With DFT (r2SCAN), we obtain for V$_2$Ni$_6$Pd [C2/m] an electrons per atom (filled shells, V 3d) of 3.9, a band centre from the Fermi level (filled shells, V 3d) of -2.42 eV, an electrons per atom (filled shells, Ni 3d) of 8.8, a band centre from the Fermi level (filled shells, Ni 3d) of -2.04 eV, an electrons per atom (filled shells, Pd 4d) of 9.2 and a band centre from the Fermi level (filled shells, Pd 4d) of -4.07 eV.
Calculations on Ti3ZnGa2 [P4/mmm] with DFT (r2SCAN) yield a plasma frequency of 3.76 eV, a rms Fermi velocity of 4.36 ×10⁵ m/s, a resistivity times mean free path of 16.1 ×10⁻¹⁶ Ω m², a lowest plasma frequency of 2.34 eV, a highest plasma frequency of 4.29 eV and a resistivity times mean free path along best axis of 12.5 ×10⁻¹⁶ Ω m².
With DFT (r2SCAN), we obtain for NbFeB$_3$ [Cmcm] a plasma frequency of 3.19 eV, a rms Fermi velocity of 3.33 ×10⁵ m/s, a resistivity times mean free path of 17.4 ×10⁻¹⁶ Ω m², a lowest plasma frequency of 2.68 eV, a highest plasma frequency of 3.86 eV and a resistivity times mean free path along best axis of 12.4 ×10⁻¹⁶ Ω m².
Calculations on LaCr$_4$Am$_3$O$_{12}$ [Pm] with r2SCAN+U yield a volume of 11.5 Å³ per atom.
With r2SCAN shifted to the HSE06 gap, we obtain for Rb2CrH5 [P4/mmm] a refractive index at long wavelengths of 1.65, an electronic permittivity of 2.72, a refractive index at 589 nm of 1.68, a birefringence at long wavelengths of 0.015, a birefringence at 589 nm of 0.019 and a Abbe number of 26.
With DFT (r2SCAN), we obtain for NbVIrPt [Pmmm] a plasma frequency of 4.82 eV, a rms Fermi velocity of 4.84 ×10⁵ m/s, a resistivity times mean free path of 11.2 ×10⁻¹⁶ Ω m², a lowest plasma frequency of 4.62 eV, a highest plasma frequency of 5.12 eV and a resistivity times mean free path along best axis of 10.5 ×10⁻¹⁶ Ω m².
Calculations on RuRh$_2$Au [P4/mmm] with DFT (r2SCAN) yield a permittivity at 633 nm (ε1) of -27 and a permittivity at 633 nm (ε2) of 31.
With r2SCAN+rVV10, we obtain for K$_6$MgTe$_4$ [P6$_3$mc] a mean Bader charge (K) of 0.78 e, a mean Bader charge (Mg) of 1.59 e and a mean Bader charge (Te) of -1.57 e.
Calculations on RhNbO$_4$ [P2/c] with DFT (r2SCAN) yield a shear modulus of 74.6 GPa, a Young's modulus of 202 GPa, a Poisson ratio of 0.35, a density of 6.53 g/cm³, a hydrostatic bulk modulus of 219 GPa and a universal anisotropy index of 1.4.
With r2SCAN+rVV10, we obtain for Sr$_5$P$_3$F [P6$_3$/mcm] an electrons per atom (filled shells, P 3p) of 4.9, a band centre from the valence band top (filled shells, P 3p) of -1.83 eV, an electrons per atom (filled shells, F 2p) of 5.8 and a band centre from the valence band top (filled shells, F 2p) of -6.84 eV.
With DFT (r2SCAN), we obtain for La$_2$CoIr$_3$P$_4$ [P$\bar{4}$m2] a log moment slope with log volume of 1.82 and a hydrostatic bulk modulus of 165 GPa.
Calculations on Na$_5$CuAs$_2$ [P6$_3$/mmc] with hybrid DFT (HSE06) yield a computed band gap of 0.93 eV.